formula, space group, system, theory, remark, electronic density of states near the Fermi level (within about 0.2 eV) [states/eV per atom]
InAl2, No. 164, "(10-10) facet, 8.0-Å-thick slab", DFT-PBE, -, 0.493
TaW2CN2, No. 38, "(010) facet, 13.2-Å-thick slab", r²SCAN+rVV10, -, 0.254
Hg (quicksilver), -, "thin (001)-oriented layer, ≈8 Å thick, Hg → Li substitution at the outermost Hg sites", WC, -, 0.506
HfTaSe4, C2/m, "sheet, 1 layer", PBE+D3(BJ), doubtful, 0.386